Calculated properties

With DFT-PBEsol, we obtain for Ga-substituted perovskite BaZrO₃ (1 Ga_Zr + 1 H_i per 8 f.u.) (lowest arrangement found, stress-free, space group P1, pseudocubic axes a ≤ b ≤ c, single domain at 0 K and fixed strain) (remark: not checked against measurements; its symmetry isn't settled) a relative permittivity ε_r in the b direction from the D–E chord between ±1 MV/cm of 52.7, an induced dipole moment per unit volume along b at 1 MV/cm (dielectrically stiffer sense) of 4.51 μC/cm2, an energy-storage density W at E = 1 MV/cm (E ∥ b, stiffer polarity) of 2.24 J/cm³, an electric-field-induced polarisation under 1 MV/cm in the more polarisable sense of the b axis of 4.65 μC/cm2 and a W_st (1 MV/cm, E ∥ b, softer sense) of 2.31 J/cm³.